First-principles data

monoclinic HfO2 (P2_1/c, No. 14), defect pair of C at the O position and Sc at the Hf position, charge 0, spin 1/2, on the O site with 3 Hf at a mean 2.08 Å, about C1 symmetry, nucleus: O with 3 Hf at 2.04 to 2.11 Å, 2.73 Å from the atom with the most spin
functional: HSE06
Np↑ − Np↓ in the atom's PAW sphere: 0.029 electrons

quartz (SiO2) (P3_221, No. 154), defect pair of Hf at the Si position and S at the O position, charge -1, spin 1/2, about C1 symmetry, nucleus: O with 2 Si at 1.60 to 1.64 Å, 3.46 Å from the atom with the most spin
functional: HSE06
remark: this charge is never the stable one
Np↑ − Np↓ in the atom's PAW sphere: 0.017 electrons

alpha-Al2O3 (R-3c), C on O's site next to interstitial Cu, charge +1, spin 1, about C1 symmetry, nucleus: O with 4 Al at 1.85 to 2.15 Å and 1 Cu at 1.98 Å, 2.88 Å from the atom with the most spin
functional: HSE06
Np↑ − Np↓ in the atom's PAW sphere: 0.059 electrons

α-GaN, defect pair of Be at the Ga position and Zn at the Ga position, charge -1, spin 1/2, about C1 symmetry, nucleus: N with 1 Be at 1.83 Å and 3 Ga at 1.94 to 1.95 Å, 2.82 Å from the atom with the most spin
functional: HSE06
Np↑ − Np↓ in the atom's PAW sphere: 0.053 electrons